First-principles data

formula & method & minimum interfacial distance [angstrom] & dipole potential step across the interface [eV] \\
\hline
monoclinic TaSb2 (10-1)/rhombohedral GeTe (11-20) interface & r2SCAN+rVV10 & 2.73 & 0.04 \\
rhombohedral Bi (01-12)/4H SiC (11-20) interface & r2SCAN+rVV10 & 2.30 & -1.01 \\